Simulation summary

formula  space group  system  method  remark  result  lab value
NdB  Cmcm, No. 63  -  vdW-DF3-opt2  -  formation energy -0.34 eV/atom  -
PtIr2Ru2B5  Imm2, No. 44  -  r2SCAN  -  net magnetic moment 0.00 μB/atom  -
HfO2  Pbcn, No. 60  -  r2SCAN  -  formation energy -3.77 eV/atom  HfO2 (monoclinic, P21/c): formation enthalpy = -1144.7 kJ/mol (298 K)
PdGe2  Pnnm, No. 58  (011) surface  r2SCAN  -  work function 4.57 eV  -
As2TeSe2  C2/m, No. 12  -  vdW-DF3-opt2  -  net magnetic moment 0.00 μB/atom  -
ordered Cs0.5Na2.5Bi  Immm, No. 71  -  r2SCAN+rVV10  -  density 3.48 g/cm³; energy above competing phases 46 meV/atom; cohesive energy 1.90 eV/atom  -
Ga2AuZr  P4/mmm, No. 123  (101) surface  PBEsol  -  surface energy 1.58 J/m2  -
ThCr2Si2-type SrCo2Si2  I4/mmm  -  PBEsol  -  shear modulus 69 GPa; Young's modulus 166 GPa  -
AgGaS2  Pna21  -  derived from HSE06, and from the study of doping limits (r2SCAN, against HSE06's band edges)  -  span between the two doping limits 1.80 eV  -
V4SiC2  P63/mmc, No. 194  face: (1 0 0)  r2SCAN  -  surface energy of the lowest termination of (100) 2.41 J/m²; work function of the lowest termination of (100) 4.26 eV  -
TaMo7  Immm  -  r2SCAN  56% if the elements aren't told apart  share of the equilibrium shape on its main form of face 27.3 %  -
InGa26N27  Fm-3m  -  r2SCANh  -  formation energy -0.17 eV/atom  -
TlSb15Br48  Cm, No. 8  (22-1) surface  r2SCAN+rVV10  -  surface energy 0.16 J/m2  -
BeAg2SiTe4  I-4, No. 82  (101) surface  r2SCAN+rVV10  -  surface energy 0.45 J/m2  -
FeMn  Pmma, No. 51  -  r2SCAN  -  formation energy 0.14 eV/atom  -
L12 Pt3Zr  Pm-3m, No. 221  (221) surface  r2SCAN  -  surface energy 2.15 J/m2  -